[DFT (r2SCAN)] amorphous Ga-Zn-O with Ga:Zn = 1:2, Ga atom (bonded to 4 O; 3.49 Å from the defect) at an O vacancy holding one H (charge +1; as H on metal; the missing O was bonded to 1 Ga and 3 Zn; nearest metals Ga at 1.8 Å, Zn at 1.9 Å, Zn at 2.4 Å, Zn at 3.0 Å and Zn at 3.2 Å) (remark: such values missed their lab check; a learned potential made the glass): quadrupole coupling C_Q of ⁷¹Ga = 21.1 MHz, field-gradient asymmetry η = 0.71